Calculated properties

formula	space group	system	method	remark	result
NaBiSSe	R3m	-	PET-MAD-S 1.6 (machine-learned potential)	-	lowest zone-centre optic mode frequency (negative when imaginary) 72.80 cm^-1
ordered Sn0.5Ge0.5O2	Cmmm	vanadium on the germanium site, on 1 of 4 sublattice sites	DFT-PBEsol	-	lattice parameter a 6.472 angstrom; lattice parameter b 6.545 angstrom; lattice constant c 3.068 angstrom; average of the 6 shortest interatomic distances from the doping site 1.945 angstrom; per-atom volume change ΔV/V_0 0.486 %
MoRu	P-6m2	(11-20) surface, 5.5 Å film	DFT-PBE	-	near-Fermi-level density of states (DOS, window half-width ≈ 0.2 eV) 1.202 states/eV per atom
PdNiSi2	Pmn21	-	DFT-PBEsol	-	near-Fermi-level density of states (DOS, window half-width ≈ 0.2 eV) 0.293 states/eV per atom
Cs2AgAuI3Cl3	Fmm2	-	DFT-HSE06	doubtful: it includes the strain energy of another functional's geometry	excess enthalpy over a mechanical mixture of Fmm2 Cs2Au2I3Cl3 and Fmm2 Cs2Ag2I3Cl3 -23.34 meV/atom
Mo2WO9	Cmmm	-	MACE-MPA-0 (machine-learned potential)	-	Hill-averaged shear modulus G_H 90.65 GPa; Young's modulus E in the Hill approximation 227.2 GPa; maximum zone-centre phonon frequency ω_max of the modelled cell 916.0 cm^-1; Poisson's ratio ν_H in the Hill approximation 0.253; speed of sound (longitudinal, polycrystalline) 7.711 km s⁻¹; aggregate shear-wave velocity V_S 4.433 km s⁻¹
FeCoO4	P2/m	isolated sheet, number of layers: 1	PBE+D3(BJ)	-	vacuum work function 7.5 eV
ordered Si0.5Ge0.5SSe	-	isolated sheet	DFT-PBEsol	doubtful: the k-mesh, or the interpolation on it, may be too coarse	vacuum work function 5.5 eV